crystal, system, method, remark, result
monoclinic Ga₂O₃, "Ca atom occupying a Ga lattice site, charge +1, spin 1, on the Ga site with 6 O at a mean 2.00 Å, about C1 symmetry, nucleus: Ga with 4 O at 1.81 to 1.91 Å, 1.91 Å from the atom with the most spin", PBEsol on HSE06 geometries, the isotropic part lacks core polarization, ⁶⁹Ga isotropic hyperfine coupling -29.6 MHz; ⁶⁹Ga anisotropic hyperfine parameter b (A∥ = a + 2b) 0.79 MHz
Si-CH₃-capped amorphous SiO₂ with 4.1 groups per nm², "one impact of a neutral 25 eV Ar atom, normal-incidence trajectory, lateral offset 1.54 Å from O (3.2 Å below top) and 1.40 Å from O (5.8 Å below top), T = 0 K, depths from the top host atom (positive into the slab)", r2SCAN molecular dynamics, "one trajectory, not a mean; a learned potential made the glass", depth coordinate of the projectile at time 36.7 fs 1.60 Å; depth coordinate of the projectile at time 42.9 fs 2.25 Å; depth coordinate of the projectile at time 72.2 fs 4.65 Å; depth coordinate of the projectile at time 106.7 fs 4.55 Å; depth coordinate of the projectile at time 243.2 fs 1.51 Å; depth coordinate of the projectile at time 340.7 fs -0.79 Å